{"formula": "the aqueous cleavage of the Ge-Sn bond of Ge(OH)3-SnH3 (a cluster model of GeSn) by F⁻", "case": "3 further explicit waters, etchant at 1 mol/L, associative path", "xc": "LC-ωPBE-D3(BJ)/SMD//B3LYP-D4", "remark": "this method missed its lab check", "largest free energy barrier at 25 °C measured from the reactants or any preceding minimum [kJ/mol]": 120.0, "log10(k_Eyring/s⁻¹) per bond at 25 °C with 1 mol/L etchant": -8.2}